Simulation summary

Q: What does LAK give for K4CuAs2 in R-3m?
A: The net moment is 0.14 μB/atom.

Task: estimate the PBEsol result for ZrTaCoSi2 in I-4m2 (-3% biaxial strain in (001), no Poisson relaxation).
Answer: net moment 0.31 μB/atom

Task: estimate the PBE result for ScCrH2 in Pmmm (under uniaxial strain of -1% in the [001] direction).
Answer: net moment 0.54 μB/atom

Q: What does PBE give for Co2PtGe in Fm-3m?
A: The net moment is 0.68 μB/atom.